Crystal	Symmetry	Theory	Result	experiment
Ba2SrTi3O9	Cmm2	r2SCAN	calculated density 5.70 g/cm3; formation energy with respect to competing phases 6 meV per atom; cohesive energy per atom 6.45 eV per atom	-
Si2O3(OH)2·2H2O	Cc	r2SCAN+rVV10	calculated density 1.61 g/cm3; cohesive energy per atom 4.74 eV per atom	-
BaFe4S5	Imma	r2SCAN+rVV10	calculated density 4.12 g/cm3; formation energy with respect to competing phases 46 meV per atom; cohesive energy per atom 4.64 eV per atom	-
C15 LaRh2	Fd-3m	r2SCAN	calculated density 10.22 g/cm3; formation energy with respect to competing phases -92 meV per atom; cohesive energy per atom 5.67 eV per atom; D(EF) 0.41 per eV per atom	-
LiN2	P6_3/mmc	r2SCAN	calculated density 2.06 g/cm3; formation energy with respect to competing phases -16 meV per atom; cohesive energy per atom 4.00 eV per atom; D(EF) 0.35 per eV per atom	-
CuFe(CO3)2	P-1	r2SCANh	calculated density 4.19 g/cm3	-
PdTiF6	R-3	PBE	calculated density 3.67 g/cm3; formation energy with respect to competing phases -9 meV per atom; cohesive energy per atom 4.53 eV per atom	-
Cs2SF6	Fm-3m	r2SCAN	calculated density 3.75 g/cm3; formation energy with respect to competing phases 58 meV per atom; cohesive energy per atom 3.31 eV per atom	-
BaNiOsO6	P312	r2SCAN+U	calculated density 6.03 g/cm3	-
gamma-iron orthosilicate	-	r2SCAN+U	calculated density 4.82 g/cm3	density 4.85 g/cm³ (spinel)
BaLu2NiO5	Immm	PBE	calculated density 8.61 g/cm3; formation energy with respect to competing phases 107 meV per atom; cohesive energy per atom 6.05 eV per atom	-
Cs3Na(CN)2	P-3m1	r2SCAN	calculated density 2.42 g/cm3; formation energy with respect to competing phases 165 meV per atom; cohesive energy per atom 3.69 eV per atom	-
SiBCP	R3m	PBE	calculated density 3.05 g/cm3; cohesive energy per atom 5.73 eV per atom	-
NaCoSnO4	P4122	r2SCAN	calculated density 5.43 g/cm3; formation energy with respect to competing phases 63 meV per atom; cohesive energy per atom 4.57 eV per atom	-
AgMnBr4	P2_1/c	r2SCAN+U+rVV10	calculated density 4.97 g/cm3; formation energy with respect to competing phases 23 meV per atom	-
LiScCl3	P-1	r2SCAN	calculated density 2.37 g/cm3; formation energy with respect to competing phases 63 meV per atom; cohesive energy per atom 3.99 eV per atom	-
Fe2VO5	P-1	r2SCAN+rVV10	calculated density 4.99 g/cm3; formation energy with respect to competing phases 31 meV per atom; cohesive energy per atom 5.69 eV per atom; D(EF) 0.16 per eV per atom	-
(C5H10PN)(CH2PN)	P1	r2SCAN+D4	calculated density 1.22 g/cm3; formation energy with respect to competing phases 256 meV per atom	-
Gd8O5N4H2	R3m	r2SCAN	calculated density 8.50 g/cm3; formation energy with respect to competing phases 45 meV per atom; cohesive energy per atom 6.14 eV per atom	-
chalcopyrite silver aluminium sulfide	-	r2SCAN	calculated density 3.90 g/cm3; formation energy with respect to competing phases -81 meV per atom	density 3.94 g/cm³ (chalcopyrite)
RbNa2FeF6	Fm-3m	r2SCAN+U	calculated density 2.77 g/cm3; formation energy with respect to competing phases 292 meV per atom	-
CoB	Pnma	r2SCAN	calculated density 7.67 g/cm3; formation energy with respect to competing phases -136 meV per atom; cohesive energy per atom 5.75 eV per atom; D(EF) 0.11 per eV per atom	density 7.25 g/cm³ (single crystal, 291 K, specific gravity)
Be4ReN5	Cc	r2SCAN	calculated density 5.65 g/cm3; formation energy with respect to competing phases 37 meV per atom; cohesive energy per atom 5.46 eV per atom	-
Gd2O2Te	P-3m1	r2SCAN	calculated density 7.97 g/cm3; formation energy with respect to competing phases 91 meV per atom; cohesive energy per atom 6.30 eV per atom	-